PBE+D3(BJ) gives a neutral N vacancy defect (Vac_{N}) (site 6 of 8) in GeSi2N4 [Pm] (28-atom cell, from the pure elements) (remark: doubtful: it includes the strain energy of another functional's geometry) a defect formation energy of 5.66 eV.